[DFT-PBE] Cd₂ZnSeTe₂ (010) (space group Imm2, no. 44), 8.7-Å-thick slab: ionization potential = 5.12 eV
[DFT-r2SCAN] SnSi₂Ge₃ (112̄0) (space group P3m1, no. 156), H-terminated 4.0 Å slab: ionization potential = 5.12 eV